Simulation summary

Crystal  Symmetry  Theory  R(450 nm) [%]  R(550 nm) [%]  R(633 nm) [%]  R(650 nm) [%]
tetragonal GaZn₄Rh₅  P4/mmm, no. 123  r²SCAN  50  49  47  47
orthorhombic CuSi  Immm, no. 71  r²SCAN  57  57  58  59
orthorhombic NiScGe  Pnma, no. 62  r²SCAN  43  44  48  49
monoclinic Mo₃WVTa  P2₁/m, no. 11  r²SCAN  58  58  59  60
Sc3Mg3PdPt2  P-62m  r²SCAN  49  60  63  63
ScZr2  Cmcm  r²SCAN  60  58  59  58
tetragonal Au₄La₂Ge₃Sb  P4̄m2, no. 115  r²SCAN  54  55  56  56
Nb2PtTe6  C2/m  r²SCAN+rVV10  41  41  42  42
Co2ZrAl  Fm-3m  r²SCAN  49  45  45  46
1T-TaSe₂  -  r²SCAN+rVV10  21  37  49  51
tetragonal Cu₂V  I4/mmm, no. 139  r²SCAN  54  52  55  56
tetragonal PtMo₂Ti₃  P4/mmm, no. 123  r²SCAN  49  58  63  64
hexagonal InPtYb  P6̄2m, no. 189  r²SCAN  44  50  59  59
tetragonal AlAuCa  P4/nmm, no. 129  r²SCAN  62  58  55  55
Sc5Rh3  Cmmm  r²SCAN  46  46  52  53
orthorhombic CuZrGe  Pnma, no. 62  r²SCAN  46  48  50  49
orthorhombic NbScP  Pnma, no. 62  r²SCAN  46  50  53  53
monoclinic MoTa₂Ti₂  C2/m, no. 12  r²SCAN  50  52  56  57
monoclinic ZnAu₆Hf₂  C2/m, no. 12  r²SCAN  49  48  49  50
trigonal Al₂Zn₂Li₅  P3̄m1, no. 164  r²SCAN  42  33  57  62
hexagonal Zn₁₅Ru  P6̄m2, no. 187  r²SCAN  68  64  57  56
tetragonal ZnLa₅Te₄  I4/m, no. 87  r²SCAN+rVV10  21  21  35  37
orthorhombic RhHfGe  Pnma, no. 62  r²SCAN  47  50  53  54
tetragonal ZrGeSb  P4/nmm, no. 129  r²SCAN  52  50  49  48